We ran r²SCAN on CuCr2Se4 in Fd-3m and found that its heat of formation is -0.71 eV atom⁻¹. When CaSn2O3 in Pnma is calculated with r²SCAN, the heat of formation is -1.99 eV atom⁻¹. We ran rev-vdW-DF2 on Sb3SiSe6 in R3 and found that its atomic volume is 28.6 Å3/atom. When YHfRh in P4/nmm is calculated with r²SCAN+rVV10, the total magnetic moment per atom is 0.00 μB per atom. When Mg2Cd5In5 in C2/m is calculated with r²SCAN, the mass density is 7.11 g/cm³, the formation energy ΔE_cp relative to the most competing phases is 32 meV per atom, the cohesive energy E_c is 1.75 eV atom⁻¹ and the density of states at the Fermi energy is 0.37 per eV per atom. We ran r²SCAN on Ta2CuGa3 in P63/mmc and found that its mass density is 12.01 g/cm³, its formation energy ΔE_cp relative to the most competing phases is -28 meV per atom, its cohesive energy E_c is 5.00 eV atom⁻¹ and its density of states at the Fermi energy is 0.17 per eV per atom. We ran r²SCAN on 3C-SiC in F-43m and found that its incompressibility is 227 GPa. As measured, SiC (F-43m) has a bulk modulus of 224 GPa (β (cubic)). When a (0001)-oriented surface of ScCrC2 in P63/mmc is calculated with r²SCAN, the E_surf is 2.61 J m-2. When AgZn2InS4 in I-4 is calculated with HSE06 with spin-orbit coupling where it matters, over all directions, the average electron effective mass is 0.20 m_0. When SrNi5P2 in C2/m is calculated with r²SCAN, the incompressibility is 125 GPa. We ran r²SCAN+rVV10 on ZnAlSbTe in R3m and found that its a-axis lattice thermal conductivity at 300 K (r2SCAN, phonon BTE) is 16.85 W/m·K, its b-axis κ_l at T = 300 K obtained by solving the BTE with the r²SCAN functional is 16.85 W/m·K, its c-axis κ_lat at 300 K from first-principles Boltzmann transport (r²SCAN) is 15.06 W/m·K, its phonon MFP at 50% of cumulative κ_L at 300 K from the Boltzmann transport equation with r2SCAN is 93.9 nm, its directionally averaged lattice thermal conductivity κ_l at 300 K for a monoisotopic composition (Peierls–Boltzmann equation, r2SCAN) is 16.84 W/m·K and its four-phonon contribution to the total scattering rate of heat-carrying phonons at 300 K (BTE, r2SCAN) is 15.7 %. When HfVF6 in Fm-3m is calculated with r²SCAN, the largest atomic magnetic moment is 2.25 Bohr magnetons, the μ_0M_s is 0.00 T and the E(lowest non-FM order) − E(FM) is -4 meV per magnetic atom.